First-principles data

crystal, symmetry, system, method, remark, result
amorphous gallium-zinc oxide (5:1 Ga:Zn), -, "O atom (bonded to 3 Ga; 2.83 Å from the defect) at an O vacancy holding one H (charge +1; as H on metal; the missing O was bonded to 3 Ga; nearest metals Ga at 1.9 Å, Ga at 2.0 Å, Ga at 2.1 Å, Ga at 3.0 Å and Ga at 3.5 Å)", HSE06 on r²SCAN geometries, such values missed their lab check; a learned potential made the glass, C_Q(¹⁷O) 5.01 MHz
clean hexagonal La2O3(0001), -, "surface O atom (bonded to 4 La; 1.0 Å below the adsorbate-free surface's top heavy atom) beside reacted Si2H6 (split into SiH3 (on O) and SiH3 (on La)), areal coverage of 0.83 per square nanometer", HSE06 ΔSCF on r²SCAN+rVV10 geometries, "its lab check passed, but had no case like this; the substrate's O line converged slowly; other products may be lower; a little less sure, as it converged slowly", O 1s binding energy shift relative to the substrate peak -0.18 eV
bare Ru(0001) surface, -, "C atom (bonded to 3 H and C; C-C 1.51 Å) of intact adsorbed (3-aminopropyl)triethoxysilane, areal coverage of 0.63 per square nanometer", r²SCAN ΔSCF on r²SCAN+rVV10 geometries, "its lab check passed, but had no case like this; a charge-transfer final state, so the main line may lie higher", "binding energy of the C 1s photoemission line (zero at the Fermi level, calibrated using one measured line) 286.67 eV"
ruthenium aluminide (RuAl), Pm-3m, La dopant on an Al site, PBEsol on r²SCAN geometries, not checked against measurements, "defect formation energy of dissolved La, chemical potentials fixed by bulk La and bulk Al 2.61 eV"
amorphous In-Zn oxide (In:Zn = 1:2), -, "O atom (bonded to 1 In and 3 Zn; 2.68 Å from the defect) at an O vacancy (charge +2; the missing O was bonded to 4 Zn; nearest metals Zn at 2.0 Å, Zn at 2.4 Å, Zn at 2.8 Å, Zn at 2.8 Å and Zn at 3.1 Å)", HSE06 on r²SCAN geometries, such values missed their lab check; a learned potential made the glass; includes a lasting rearrangement of the glass, C_Q(¹⁷O) 2.04 MHz
gas-phase dissociative ionization e⁻ + Mo(NtBu)(OH) → Mo(OH)⁺ + NtBu + 2 e⁻, -, -, CCSD(T)//ωB97X-D3(BJ), not checked against measurements; a large triples correction, "E_th (thermochemical, 0 K) 12.78 eV"
step in which adsorbed Cu(dmap)2 gives adsorbed Cu(CH3N(CH3)CH2C(CH3)O)(dmap) and adsorbed H on Al-terminated θ-CuAl2(001) precovered by 2.7 C2H5 per square nanometre, -, "1.83 nm² cell, dmap: 1-dimethylamino-2-propoxide", RPBE//rev-vdW-DF2, the clean surface was searched harder than the layer; further bonds break past the saddle, "change in transition-state energy from the clean surface, with both energies relative to the gas 1.16 eV"
bare Mo(110) surface, -, "C atom (bonded to 3 H and C; one of 6 alike) of intact adsorbed W(NtBu)2(NMe2)2, areal coverage of 0.65 per square nanometer", r²SCAN ΔSCF on r²SCAN+rVV10 geometries, "not checked against measurements; partly dissociated, with a bond stretched by over 18%; at best metastable, as a reacted form is lower", "core-level C 1s binding-energy shift (relative to C bonded to 3 H and C in gaseous W(NtBu)2(NMe2)2, after adding the adsorbate-free surface's work function) -0.78 eV; initial-state part of the C 1s shift (relative to C bonded to 3 H and C in gaseous W(NtBu)2(NMe2)2, after adding the adsorbate-free surface's work function) 1.53 eV; final-state (screening) part of the C 1s shift (relative to C bonded to 3 H and C in gaseous W(NtBu)2(NMe2)2, after adding the adsorbate-free surface's work function) -2.31 eV"
Ni(111) at a terrace loading of 4.8 Cl/nm², -, "etch step *NiCl + *Cl → NiCl2(g) (the Ni is an adatom, and takes Cl from the terrace), cell area 0.83 nm²", rev-vdW-DF2//r²SCAN+rVV10, not checked against measurements; another form of the site takes a further ligand with no barrier; the open-shell product is less sure; the saddle may be that of another motion, overall activation barrier including product desorption (maximum energy increase from any state to a subsequent one) 2.78 eV
"a single Hf adatom on TiN(111), with a full layer of O in the places of the next N", -, -, r²SCAN+rVV10, an idealized termination, "nearest-neighbor O distance at the lowest-energy site 1.96 Å; adatom height at the lowest-energy site, relative to the outermost atom of the clean surface 1.22 Å; Bader charge q in the most favorable site 1.90 e; adatom local spin magnetic moment, magnitude, by Hirshfeld analysis at the energetically most favorable site 0.76 μ_B"
boron nitride (BN), F-43m, "vanadium dopant on a B site, spin-polarized, total moment 1 μB at charge state +1 and 2 μB at charge state 0", DD-r²SCAN + one-dimensional multiphonon theory with HSE06 coupling, "other routes probably dominate; depends on where the coupling is taken; such values missed their lab check badly, and real capture can be far faster", "direct multiphonon hole capture cross-section at 300 K, charge state 0 2.1e-24 cm²"
alpha-quartz SiO2, P3221, "C on O's site next to interstitial Li, charge -1, atom: C with 3 Si at 1.75 to 1.77 Å, part of the defect", HSE06 ΔSCF on r²SCAN geometries, such values missed their lab check, C 1s core-level binding energy shift relative to substitutional C on the Si site in charge state 0 -11.66 eV
zincblende cadmium telluride, -, "P dopant on a Te site neighboring a P dopant on a Te site, charge +2, C1 symmetry, local vibrational mode: the 7th highest of 7 found about its light atoms", DFT (r2SCAN), may lie within the host's longitudinal optical band, lower of the kinetic energy distribution (KED) fractions for the 2 cadmium atoms 2.60 Å from the defect's phosphorus 0.05
alpha-quartz germanium dioxide, -, "Ge monovacancy, spin magnetic moments of 0 and 1 μB in charge states 0 and -1, respectively, metastable in charge state 0", DFT (r2SCAN), "a lower electronic state was found; it has rearranged away from the named sites; one charge is never the lowest (negative U); one vibration describes it poorly; from an extrapolated curve; such barriers missed their lab check, and real ones can be far lower", "classical e⁻ capture barrier (CCD curve crossing, q_initial = 0) 1.17 eV; Marcus barrier for conduction-band electron capture by the 0 charge state 0.17 eV; Marcus barrier for valence-band hole capture by the -1 charge state 0.02 eV"
amorphous gallium-zinc oxide (1:1 Ga:Zn), -, "Ga atom (bonded to 4 O; 3.49 Å from the defect) at an O vacancy holding one H (charge -1; as H on metal; the missing O was bonded to 2 Ga and 1 Zn; nearest metals Ga at 1.9 Å, Zn at 2.1 Å, Ga at 2.6 Å, Zn at 3.0 Å and Zn at 3.1 Å)", HSE06 on r²SCAN geometries, such values missed their lab check; a learned potential made the glass; metals trap two of the electrons, ⁷¹Ga quadrupolar coupling constant C_Q 17.4 MHz
HfO2/SiO2 on Si0.75Ge0.25(001) strained to Si, -, "Si dangling bond (backed by one Ge, one O and one Si) with added NH2 (charge 0; 0.3 Å into the amorphous SiO2 from the Si0.75Ge0.25/SiO2 interface at the channel's upper face; nearest its centre are N at 0.2 Å, H at 1.1 Å and H at 1.1 Å) in a stack", PBEsol on HSE06 geometries, atoms' shifts narrowly missed their lab check; one small model of the interface; the alloy is an ordered stand-in, "change in initial-state Si 2p binding energy caused by the defect at one atom 3.7 Å from its centre -0.01 eV; mean defect-induced chemical shift of the silicon 2p binding energy (initial state, 2 atoms at 3.8 Å from the defect centre) 0.02 eV; change in initial-state Si 2p binding energy caused by the defect at one atom 3.9 Å from its centre 0.06 eV; change in initial-state O 1s binding energy caused by the defect at one atom 4.0 Å from its centre 0.04 eV; mean defect-induced chemical shift of the oxygen 1s binding energy (initial state, 2 atoms at 4.1 Å from the defect centre) 0.07 eV; change in initial-state Si 2p binding energy caused by the defect at one atom 4.4 Å from its centre 0.02 eV"
gaseous MoCp2Br2, -, name: dibromobis(cyclopentadienyl)molybdenum, G0W0@ωB97X-D3(BJ)//ωB97X-D3(BJ), not checked against measurements, "E_B of occupied level 13 (numbered from the HOMO, degenerate levels grouped) 14.6 eV; E_B of occupied level 14 (numbered from the HOMO, degenerate levels grouped) 14.7 eV; E_B of occupied level 15 (numbered from the HOMO, degenerate levels grouped) 14.9 eV; E_B of occupied level 16 (numbered from the HOMO, degenerate levels grouped) 18.3 eV; E_B of occupied level 17 (numbered from the HOMO, degenerate levels grouped) 18.7 eV; E_B of occupied level 18 (numbered from the HOMO, degenerate levels grouped) 19.0 eV"
3C-SiC (space group F-43m) doped with 1.5×10²¹ cm⁻³ Ti occupying 3.12% of the C sites, -, "regular array of uncharged dopant atoms, r2SCAN-optimized cell of the undoped host, site point group 3m, spin-orbit effects omitted", HSE06 on r²SCAN geometries, not checked against measurements; the conduction band edge is ill-defined, doping-induced energy shift of the fourth-lowest CBM-derived level 0.912 eV; spectral weight of the fourth-lowest level into which the conduction band edge splits 9 %
trinickel silicide (Ni3Si), Pm-3m, "P interstitial, PH3/H2 atmosphere at 1 bar per gas, in the absence of compound formation", r²SCAN+rVV10 on rescaled r²SCAN geometries, "not checked against measurements; the small cell strains the interstitial, raising its energy", log10 of the phosphorus solubility (atoms per host atom) at 100 °C -37.1; log10 of the phosphorus solubility (atoms per host atom) at 400 °C -20.0; log10 of the phosphorus solubility (atoms per host atom) at 800 °C -11.9
"tetragonal ZrO2:Mg,Mo (P42/nmc, 6.25% Mg and 6.25% Mo relative to all cations)", -, "fully relaxed, single Zr28Mg2Mo2O64 SQS", r²SCAN+rVV10, "not checked against measurements; the tetragonal cell is distorted, and is tetragonal only on average; the cell is held, and may deform if free", direction-averaged optical permittivity 5.10
interstitial H near the HfO2/Ge(001) interface, -, "interface 2 (lower (001) face of Ge, against HfO2), 2.3 Å into the Ge, coordinated by 2 Ge in charge state +1 and by 1 Ge in charge state -1", hybrid DFT (HSE06), one site in one model; shallow levels aren't counted; its depth differs with its charge, most stable charge state over the full Ge bandgap -1 e
hydroxyl-covered monoclinic HfO2(001) with 7.6 bridged OH groups per nm², -, "loss peak (mostly the O-H stretch of hydrogen-bonded OH bonded to two Hf) in the infrared difference spectrum (after less before, reacting groups only, field normal to the surface, 20 cm-1 line width) of the step O-H* + O-MoO2Cl* → (O)2MoO2* + HCl (earlier: MoO2Cl2 binds at O-H and loses Cl as HCl), simulation cell of 1.1 nm²", r²SCAN+rVV10, not checked against measurements; the product may have lower forms, "IR band strength lost per cell, taken as that of one line with the same peak amplitude 2.4 km/mol"
MgO, Fm-3m, "Li on Mg's site next to Li on Mg's site, in its lowest form at each charge", HSEsol, the pair may not be bound; not checked against measurements, "lowest principal value of the elastic dipole tensor for q = -2, E_F = E_VBM (positive = expansive) 2.0 eV; middle of the three eigenvalues of the elastic dipole P, charge state q = -2, Fermi level pinned at the VBM, P > 0 for expansion 2.3 eV; P_max(q = -2, E_F = E_VBM), largest eigenvalue of the elastic dipole tensor (positive = expansion) 2.3 eV"
perovskite-type SrZrO3 in which sodium replaces 1 of the strontium atoms and fluorine replaces 1 of the oxygen atoms in 8 formula units, -, "most stable configuration found, stress-free, Pm symmetry, pseudocubic setting (a ≤ b ≤ c)", PBEsol on r²SCAN+rVV10 geometries, not checked against measurements, mean Born effective charge Z*_aa of Sr 2.46 e; mean Born effective charge Z*_bb of Sr 2.49 e; average c-axis Born charge of strontium 2.46 e; mean Born effective charge Z*_aa of Na 1.13 e; mean Born effective charge Z*_bb of Na 1.22 e; average c-axis Born charge of sodium 1.21 e
grain-boundary diffusion of interstitial C along the Σ3 (112)[1-10] STGB of CsCl-type RhAl, -, -, RPBE, not checked against measurements, point-defect segregation energy from bulk RhAl (negative if exothermic) -1.81 eV
amorphous indium-zinc oxide (2:1 In:Zn), -, "O atom (bonded to 2 In and 2 Zn; 3.12 Å from the defect) at interstitial H (charge -1; as H on metal; nearest metals Zn at 1.7 Å, In at 2.1 Å, In at 2.2 Å, In at 3.0 Å and In at 3.0 Å)", HSE06 on r²SCAN geometries, such values missed their lab check; a learned potential made the glass; usually not the lowest form at this charge, C_Q(¹⁷O) -3.20 MHz
S diffusion along the Σ3 (111)[1-10] symmetric tilt grain boundary in fcc Ir, -, -, DFT (PBEsol), the same calculation in r2SCAN missed its lab check, Q = E_f + E_m along [1-10] (E_f = 0 if no defect must form) 3.06 eV; Q = E_f + E_m along [11-2] (E_f = 0 if no defect must form) 3.06 eV
wurtzite zinc oxide, -, "Ru dopant on a Zn site, spin magnetic moments of 4 and 5 μB in charge states +2 and +1, respectively, metastable in charge state +2", hybrid DFT (HSE06), "a lower electronic state was found; one vibration describes it poorly; from an extrapolated curve; such barriers missed their lab check, and real ones can be far lower", Marcus barrier for conduction-band electron capture by the +2 charge state 0.02 eV; Marcus barrier for valence-band hole capture by the +1 charge state 0.07 eV
molybdenum monocarbide (MoC), P-6m2, "vacancy-mediated Ni diffusion, substitutional on the Mo site, paired with V_Mo", optB86b-vdW on r²SCAN geometries, not checked against measurements, solute–vacancy binding energy (positive = attractive) 0.39 eV
O interstitial near the amorphous Al2O3/amorphous In3GaZn2O8 interface, -, "d = 1.3 Å from interface 1 into a-Al2O3, bonding: 2 O (q = +2), 3 Al (q = -2)", hybrid DFT (HSE06), one site in one model; the defect moves or rebonds away from this site; its depth differs with its charge, "total spin magnetisation in charge state -1 1 μ_B; nearest-neighbor distance of the O atom, to Al, charge state -1 1.742 Å; intrinsic atomic orbital (IAO) partial charge of O in charge state -1 -0.91 e; maximum Hirshfeld spin moment on a single atom (O), charge state -1 0.48 μ_B"
titanium monosilicide (TiSi), Pnma, Os dopant on a Si site, DFT (r2SCAN), not checked against measurements, "defect formation energy of dissolved Os, chemical potentials fixed by bulk Os and bulk Si 1.71 eV"
a-Ga2O3, -, "Ga atom (bonded to 4 O; 2.46 Å from the defect) at an O vacancy holding two H (charge +2; as one H on metal and a hydroxyl; the missing O was bonded to 3 Ga; nearest metals Ga at 1.9 Å, Ga at 2.3 Å, Ga at 2.5 Å, Ga at 2.7 Å and Ga at 2.9 Å)", DFT (r2SCAN), "not checked against measurements; a learned potential made the glass; without the cell's charged background, about 0.2 eV higher per unit of positive charge; with the core hole its sign may differ", initial-state contribution to the Ga 1s binding energy shift from the average over Ga atoms in the defect-free film 0.63 eV; initial-state Ga 1s core-level binding energy shift relative to the same atom in the defect-free structure 0.42 eV